DFT results

[r²SCAN] Zn6Hf2Mg (P6/mmm): interband ε2 (0.5 eV) = 67, interband ε2 (0.75 eV) = 37, interband ε2 (1 eV) = 36, interband ε2 (1.25 eV) = 36, interband ε2 (1.5 eV) = 26, interband ε2 (2 eV) = 21
[r2SCAN+rVV10] Te3Se (Cmmm): interband ε2 (0.5 eV) = 99, interband ε2 (0.75 eV) = 34, interband ε2 (1 eV) = 15, interband ε2 (1.25 eV) = 8.2, interband ε2 (1.5 eV) = 5.0, interband ε2 (2 eV) = 2.5
[r²SCAN] AlAg4Y5 (P4/mmm): interband ε2 (0.5 eV) = 98, interband ε2 (0.75 eV) = 54, interband ε2 (1 eV) = 24, interband ε2 (1.25 eV) = 14, interband ε2 (1.5 eV) = 16, interband ε2 (2 eV) = 13
[r²SCAN] Ru2TaTi3 (P4/mmm): interband ε2 (3 eV) = 25, interband ε2 (5 eV) = 13
[r²SCAN] Ag2S (P212121): interband ε2 (3 eV) = 13, interband ε2 (5 eV) = 8.8
[r²SCAN] SrRhPdSnSb (P4/nmm): interband ε2 (3 eV) = 5.8, interband ε2 (5 eV) = 6.6
[r²SCAN] CoMg4La (Pmma): interband ε2 (0.5 eV) = 71, interband ε2 (0.75 eV) = 49, interband ε2 (1 eV) = 35, interband ε2 (1.25 eV) = 29, interband ε2 (1.5 eV) = 25, interband ε2 (2 eV) = 20
[r²SCAN] Al10Ru2Mg (Cmcm): interband ε2 (3 eV) = 23, interband ε2 (5 eV) = 11
[r²SCAN] YCuSi3 (P2/m): interband ε2 (3 eV) = 18, interband ε2 (5 eV) = 9.9
[r²SCAN] Sn12Pd4Y (Im-3): interband ε2 (0.5 eV) = 100, interband ε2 (0.75 eV) = 76, interband ε2 (1 eV) = 58, interband ε2 (1.25 eV) = 52, interband ε2 (1.5 eV) = 36, interband ε2 (2 eV) = 31
[r²SCAN] Hf3ZnAl2 (P4/mmm): interband ε2 (0.5 eV) = 57, interband ε2 (0.75 eV) = 36, interband ε2 (1 eV) = 33, interband ε2 (1.25 eV) = 27, interband ε2 (1.5 eV) = 19, interband ε2 (2 eV) = 16
[r²SCAN] ZnAuCa (Pnma): interband ε2 (0.5 eV) = 71, interband ε2 (0.75 eV) = 43, interband ε2 (1 eV) = 25, interband ε2 (1.25 eV) = 16, interband ε2 (1.5 eV) = 12, interband ε2 (2 eV) = 14